Simulation summary

compound; symmetry; system; functional; remark; result
Ta2HfW3; Cmmm; -; PBEsol; without LO-TO splitting; maximum zone-center phonon frequency (no LO-TO splitting) 189 cm⁻¹
Hf₃NbC₂Si₂; P3m1; -; PET-OMat-S (machine-learned potential); -; B_0 170 GPa
In₄As₂PSb; I4̄; +2% (001) biaxial strain; SG4; -; lowest optical-branch frequency at the BZ center (negative for an imaginary mode) 46.22 cm⁻¹
ZrPtSi; Pnma; -; PET-OMAD-S (machine-learned potential); without LO-TO splitting; maximum zone-center phonon frequency (no LO-TO splitting) 371 cm⁻¹
MnHfF₆; R3̄; -; WC; doubtful: it includes the strain energy of another functional's geometry; E_f -3.4 eV atom⁻¹
Cs3Au2Cl2Br3; I4/mmm; -; r²SCAN+D4; -; maximum zone-centre vibrational frequency of the computational cell 178.6 cm⁻¹
AlBN₂; Cm; +0.5% (010) biaxial strain; PBEsol on HSE06 bands + spin-orbit coupling; -; "directionally averaged electron mobility at 300 K 39.95 cm² V⁻¹ s⁻¹; mean electron mobility in the plane of strain at 300 K 28.41 cm² V⁻¹ s⁻¹; electron mobility perpendicular to the strained plane at 300 K 63.04 cm² V⁻¹ s⁻¹; directionally averaged hole mobility at 300 K 12.20 cm² V⁻¹ s⁻¹; mean in-plane hole mobility at 300 K (plane of strain) 1.875 cm² V⁻¹ s⁻¹; out-of-plane hole mobility at 300 K (normal to the strain plane) 32.84 cm² V⁻¹ s⁻¹"
CsKIn₂Pb₂; P4mm; +2.25% [100]/[001] shear strain; PBEsol; without LO-TO splitting; maximum zone-center phonon frequency (no LO-TO splitting) 126 cm⁻¹
Ba2SrSb2; P-3m1; -; r2SCAN; -; E_f -1.2 eV atom⁻¹
RbK₄CuO₂Te; P4/mmm; -; MGGAC; -; effective mass of electrons 1.27 m0
Mg₄AsSe₂Cl; I4/mmm; -; PET-OMAD-S (machine-learned potential); -; "elastic stiffness coefficient c44 33.97 GPa; maximum zone-centre vibrational frequency of the computational cell 271.7 cm⁻¹; Poisson's ratio (Hill) 0.238; longitudinal sound velocity v_l (polycrystalline) 5.133 km s⁻¹; transverse sound velocity v_t of the polycrystalline aggregate 3.009 km s⁻¹; Debye characteristic temperature from elastic data 364.1 K"
Sr2IrGe; Amm2; -; OFR2; doubtful: it includes the strain energy of another functional's geometry; E_f -0.5 eV atom⁻¹
AlPO₃Se; P1; -; r2SCAN; -; E_f -2.2 eV atom⁻¹
KCdSbBr₃Cl₃; P1; -; LDA; doubtful: it relaxed to a cell whose proportions differ from the given one's by over 8%; E_f -1.3 eV atom⁻¹
Sr2CdAsSb; Cmc21; +1.5% biaxial strain in the (010) plane, other dimensions held; PBEsol; without LO-TO splitting; maximum zone-center phonon frequency (no LO-TO splitting) 159 cm⁻¹
MgZn6Te7; R3m; -; PBEsol; -; lowest optical-branch frequency at the BZ center (negative for an imaginary mode) 20.26 cm⁻¹